Simulation summary

Formula; Space group; Case; Method; Shortest hydrogen-tungsten distance [Å]; Shortest hydrogen-carbon distance [Å]; Shortest distance from H to any W site of the undistorted host lattice [Å]; Hydrogen hopping distance [Å]
W2C; P-31m; H migration by the interstitial mechanism, at the highest saddle for diffusion within the (001) plane, H next to 3 W and 1 C; r2SCAN meta-GGA; 1.78; 2.25; 1.56; 1.71